Calculated properties

| formula | symmetry | system | theory | result |
|---|---|---|---|---|
| TiOF2 | Cmmm | on the lattice of NbOF2 | DFT-PBEsol | polycrystalline shear modulus in the Voigt-Reuss-Hill approximation 60.20 GPa; Young's modulus E in the Hill approximation 142.6 GPa; longitudinal sound velocity vl (polycrystalline) 7.633 km/s; speed of sound (shear waves, polycrystal) 4.746 km/s; ΘD (elastic) 620.4 K |
| MoHgF6 | #225 | - | DFT-HSE06 | calculated lowest direct band-gap energy E_dir 0.412 eV |
| In3BN3P | #8 | - | PET-OMat-S (machine-learned potential) | V/N 16 Å3/atom |
| Co2AuSn4 | R-3m | at 5 GPa | PBEsol+DMFT | calculated bandgap energy 0.0 eV |